Calculated properties

1. the gas-phase reaction CH2CHOH → CH2CO + H2: transition-state theory on r2SCAN-D4//PBE0-D3(BJ) with Lindemann falloff (remark: the same calculation in ωB97M-V missed its lab check on main-group rates) log10 of the rate constant in s⁻¹ (300 °C, in 100 Pa of N2) -16.5
2. elementary step C2H2_ads → 2 CH_ads at the Si-terminated tetragonal WSi2(112) surface: optB88-vdW//rev-vdW-DF2 (remark: not checked against measurements; the surface itself rearranges) reaction energy (each species adsorbed separately) -0.75 eV
3. amorphous InZnO_x (In/Zn = 1/5), In atom (bonded to 4 O and 1 H; to 5 O without the defect; 2.11 Å from the defect) at an O vacancy holding two H (charge +2; as one H on metal and a hydroxyl; the missing O was bonded to 1 In and 3 Zn; nearest metals Zn at 1.9 Å, Zn at 2.2 Å, In at 2.3 Å, Zn at 2.8 Å and Zn at 3.1 Å): r2SCAN (remark: not checked against measurements; a learned potential made the glass; without the cell's charged background, about 0.2 eV higher per unit of positive charge; with the core hole its sign may differ) initial-state In 1s binding-energy shift (relative to its element's mean in the defect-free film) 0.32 eV, initial-state In 1s binding-energy shift (relative to the same atom without the defect) 0.19 eV
4. adsorbed HCl on NiSi(111) (mixed Ni/Si termination, Cl precoverage 3.5 nm⁻²), slab area 1.16 × 10⁻¹⁴ cm² per cell: optB88-vdW//rev-vdW-DF2 (remark: the same calculation in rev-vdW-DF2 missed its lab check on clean surfaces) adsorption energy (negative if bound) -0.32 eV, change in adsorption energy from the clean surface (positive if weaker) -0.01 eV
5. α-cristobalite SiO2(101) with 4.9 single silanols per nm², etch step (*O)3SnF + HF(g) + H2O(g) → (*O)2SnF2···*OH + H2O(g) (HF adding across the Sn-O back bond, with H2O as the proton's relay; Sn in place of the reacting Si atom), 1.63 nm² cell: HSE06-D3(BJ)//r2SCAN+rVV10 with a ωB97M-V cluster correction (remark: r2SCAN+rVV10 missed its lab check on barriers; no saddle was found; the barrier from the intact adsorbed state is unknown) overall barrier (largest rise from any state to a later one, desorption included) 0.73 eV
6. Nb4NiSi [P4/mcc, #124], r2SCAN lattice parameters and atomic positions: PBEsol product ρλ of resistivity and mean free path (constant mean free path, along a) 20.4 ×10⁻¹⁶ Ω m², product ρλ of resistivity and mean free path (constant mean free path, along c) 10.1 ×10⁻¹⁶ Ω m², product ρλ of resistivity and mean free path (constant mean free path, from the conductivity's mean over directions) 15.2 ×10⁻¹⁶ Ω m²
7. rutile SnO2 [P42/mnm, #136], interstitial cobalt (Co(i)) diffusion, path: the lowest for long-range travel along one line, charge +2: r2SCAN (remark: the supercell may bias an open shell's anisotropy; not checked against measurements) migration barrier at a hydrostatic volume change of -1.5% 0.247 eV, migration barrier at a hydrostatic volume change of +1.5% 0.186 eV, migration barrier at -2% biaxial strain in the (001) plane 0.251 eV, migration barrier at +2% biaxial strain in the (001) plane 0.184 eV, migration barrier at -1% strain under uniaxial stress along [100] in the most favourable orientation 0.270 eV, migration barrier at +1% strain under uniaxial stress along [100] in the most favourable orientation 0.263 eV
8. hydroxylated m-ZrO2(-111) with 4.5 bridging OH/nm², reaction Hf(OtBu)4 → Hf(OtBu)3* + OtBu* (Hf(OtBu)4 = tetrakis(tert-butoxo)hafnium), 1.33 nm² of surface per supercell: rev-vdW-DF2//r2SCAN+rVV10 (remark: not checked against measurements) reaction energy (from the separated reactants to the adsorbed products) -1.37 eV
9. bare InP(110), F atom (bonded to P of the surface) of reacted XeF2 (split into Xe (with no bond to the surface), F (on P) and F (on In)), coverage 0.68 per nm²: PBEsol ΔSCF on r2SCAN+rVV10 geometries (remark: its lab check passed, but had no case like this; other products may be lower) core-level F 1s binding energy (from the vacuum level of the adsorbate-free surface, calibrated to one measured line) 690.70 eV
10. ferroelectric orthorhombic HfO2, hydrogen at an interstitial site, charge 0, spin 1/2, about C1 symmetry, nucleus: Hf with 7 O at 2.04 to 2.32 Å and 1 H at 2.30 Å, 2.3 Å from the atom with the most spin: HSE06 (remark: hardly checked against measurements for such a metal; this charge is never the stable one; the electron may be partly the host's own; the orbital term is left out, and may be large; the isotropic part lacks core polarization) principal ¹⁷⁷Hf hyperfine value (smallest in size) -4.31 MHz, principal ¹⁷⁷Hf hyperfine value (middle in size) -11.1 MHz, principal ¹⁷⁷Hf hyperfine value (largest in size) -12.3 MHz
11. gas-phase dissociative electron attachment e⁻ + WEtF5 → WF5 + C2H5⁻: B2GP-PLYP-D3(BJ)//ωB97X-D3(BJ) (remark: not checked against measurements) thermochemical threshold energy at 0 K 2.32 eV
12. gaseous Ir(PF3), name: (trifluorophosphine)iridium: ωB97M-V without VV10//ωB97X-D3(BJ) (remark: not checked against measurements) mean static electronic polarizability 9.91 Å³
13. zinc-blende GeSi [F-43m, #216], cadmium replacing silicon: DD-RSH-CAM distance from the Cd atom to its nearest neighbour, Ge (charge +1) 2.53 Å, displacement of the Cd atom from the lattice site (charge +1) 0.02 Å, distance from the Cd atom to its nearest neighbour, Ge (charge 0) 2.50 Å, displacement of the Cd atom from the lattice site (charge 0) 0.00 Å, distance from the Cd atom to its nearest neighbour, Ge (charge -1) 2.50 Å, displacement of the Cd atom from the lattice site (charge -1) 0.00 Å
14. amorphous Al2O3 with 7.2 OH per nm², reaction O-[C4H12NSi]* + Ru(EtCp)2 → O-Ru(EtCp)* + [C4H12NSi]EtCp (Ru(EtCp)2 = bis(ethylcyclopentadienyl)ruthenium) at a full inhibitor layer of bis(dimethylamino)dimethylsilane (bound by SiMe2(NMe2)2 + H* → SiC4H12N* + C2H7N; 1.8 per nm²), less one molecule per cell,, 1.11 nm² cell, gas at 10 Pa: transition-state theory on r2SCAN+rVV10 (remark: not checked against measurements; a higher saddle may lie on the way; from a constrained structure, not a true saddle; one patch of a glass that a learned potential made; the slab has a lower form; with estimated vibrations) log10 of the net rate per site in s⁻¹, ignoring competing reactions (150 °C) -42.2, log10 of the net rate per site in s⁻¹, ignoring competing reactions (250 °C) -33.4, log10 of the net rate per site in s⁻¹, ignoring competing reactions (350 °C) -27.6
15. second intermediate in the aqueous cleavage of the Ge-Si bond of Ge(OSiH3)(SiH3)2-SiH3 (a cluster model of SiGe under its native oxide) by F⁻, 3 further explicit waters, etchant at 1 mol/L, associative path; at this point: with the bond broken and a new group on the center: ωB97M-V/SMD//B3LYP-D4 intrinsic atomic orbital charge on the central Ge 0.86 e, intrinsic atomic orbital charge on the leaving Si -0.30 e, Ge-F Wiberg bond order (new bond) 0.49
16. a-TiO2 (4.1 OH/nm²), reaction O-H* + Ru(tmm)(CO)3 → O-Ru(CO)3(tmm·H)* (Ru(tmm)(CO)3 = tricarbonyl(trimethylenemethane)ruthenium) at a full inhibitor layer of pyridine (bound by pyridine + H* → C5H6N*; 1.4 per nm²), 1.46 nm² of surface per supercell: r2SCAN+rVV10 (remark: an unconfirmed saddle; one patch of a glass that a learned potential made; the reference layer relaxed to a lower form) Bader charge of the reacting O atom at the transition state -1.18 e, Bader charge of the reacting H atom at the transition state 0.60 e, Bader charge of the reacting Ru atom at the transition state 0.96 e, Bader charge of the reacting C atom at the transition state -0.10 e